Within HSE06@PBE, Li2 Nb1 O6 Sb1 in R3 is found to have a calculated Eg (direct) of 4.754 eV.

B2O3 in R-3c was studied in GLLB-SC, where its calculated Eg (direct) equals 9.064 eV.

Within HSE06@PBE, B2 N1 P1 in Amm2 is found to have a calculated Eg (direct) of 1.919 eV.

chalcopyrite LiInS2 was studied in SCAN, where its calculated Eg (direct) equals 2.674 eV. As measured, LiInS2 (Pna21) has a band gap of 3.59 eV (298 K).

Ga1 N8 Sc4 Y3 in Pm was studied in revPBE, where its calculated Eg (direct) equals 0.414 eV.

Within HSE06@PBE, α-NaAlO2 (-1.2% equibiaxial strain in (0001)) is found to have a calculated Eg (direct) of 6.597 eV.

Within PBE0, Ge2ZrTiO6 in I4mm is found to have a calculated Eg (direct) of 4.441 eV.

Within LAK, ordered Ga0.5Al0.5As in P3m1 (+3.6% equibiaxial strain in (0001)) is found to have a calculated Eg (direct) of 1.101 eV.